Simulation summary

We ran r²SCAN on HSE06 geometries on a defect pair of a substitutional scandium impurity at the hafnium site and a substitutional zirconium impurity at the hafnium site in o-HfO₂ (space group Pca2₁) (charge 0, spin 1/2, about C1 symmetry, nucleus: Hf with 7 O at 2.02 to 2.25 Å, 2.25 Å from the atom with the most spin) (remark: the electron may be partly the host's own) and found that its atomic spin population (Voronoi partitioning) is -0.012 electrons.
We ran PBEsol on HSE06 geometries on a defect pair of boron on a lattice site and a nickel interstitial defect in c-Si (charge 0, spin 1/2, about Cs symmetry, nucleus: Si with 4 Si at 2.36 to 2.40 Å and 1 Ni at 2.77 Å, 2.77 Å from the atom with the most spin) (remark: another electronic state than HSE06's) and found that its atomic spin population (Voronoi partitioning) is 0.008 electrons.
We ran PBEsol on HSE06 geometries on a defect pair of a substitutional beryllium impurity at the silicon site and a substitutional phosphorus impurity at the silicon site in 4H-SiC (4H polytype, charge 0, spin 1/2, on the hexagonal site of Si and the quasi-cubic site of Si, about C1 symmetry, nucleus: P with 4 C at 1.78 to 1.84 Å, part of the defect, 4.51 Å from the atom with the most spin) and found that its atomic spin population (Voronoi partitioning) is 0.003 electrons.
When a defect pair of a gallium-site vacancy and a hydrogen interstitial defect in zinc-blende GaP (charge 0, spin 1, about C3v symmetry, nucleus: Ga with 4 P at 2.36 Å, 4.6 Å from the atom with the most spin, mean of 3 alike) is calculated with PBEsol on HSE06 geometries, the atomic spin population (Voronoi partitioning) is 0.000 electrons.
When Ni on Sn's site in rutile SnO2 (space group P42/mnm) (charge -1, spin 3/2, about D2h symmetry, nucleus: Sn with 6 O at 2.03 to 2.09 Å, 3.68 Å from the atom with the most spin, mean of 4 alike) is calculated with PBEsol on HSE06 geometries (remark: the ground state is unsure), the atomic spin population (Voronoi partitioning) is 0.003 electrons.
We ran PBEsol on HSE06 geometries on a defect pair of a gallium-on-arsenic antisite and a substitutional silicon impurity at the arsenic site in cubic GaAs (charge 0, spin 1/2, about C1 symmetry, nucleus: Si with 4 Ga at 2.36 to 2.45 Å, part of the defect, 4.09 Å from the atom with the most spin) (remark: sensitive to the k-mesh) and found that its atomic spin population (Voronoi partitioning) is 0.010 electrons.
When a defect pair of a substitutional boron impurity at the aluminum site and a substitutional scandium impurity at the aluminum site in w-AlN (charge -1, spin 1/2, about C1 symmetry, nucleus: Sc with 5 N at 2.08 to 2.86 Å, part of the defect and with the most spin) is calculated with DFT-HSE06, the atomic spin population (Voronoi partitioning) is 0.343 electrons, the s-orbital spin population in the atom's PAW sphere is 0.009 electrons, the l = 1 component of the spin population in the atom's PAW sphere is 0.015 electrons and the d-orbital spin population in the atom's PAW sphere is 0.271 electrons.
When a defect pair of a substitutional hafnium impurity at the aluminum site and a substitutional zirconium impurity at the aluminum site in alpha-Al₂O₃ (space group R3̄c) (charge +1, spin 1/2, about C3 symmetry, nucleus: O with 3 Al at 1.85 to 2.01 Å and 1 Hf at 2.00 Å, 4.04 Å from the atom with the most spin, mean of 3 alike) is calculated with r²SCAN on HSE06 geometries, the atomic spin population (Voronoi partitioning) is 0.015 electrons.
When a substitutional iridium impurity at the zirconium site in monoclinic ZrO₂ (charge +2, spin 3/2, about C1 symmetry, nucleus: Zr with 7 O at 2.04 to 2.25 Å, 3.23 Å from the atom with the most spin) is calculated with DFT-HSE06, the atomic spin population (Voronoi partitioning) is 0.000 electrons, the s-orbital spin population in the atom's PAW sphere is 0.002 electrons, the l = 1 component of the spin population in the atom's PAW sphere is 0.001 electrons and the d-orbital spin population in the atom's PAW sphere is -0.002 electrons.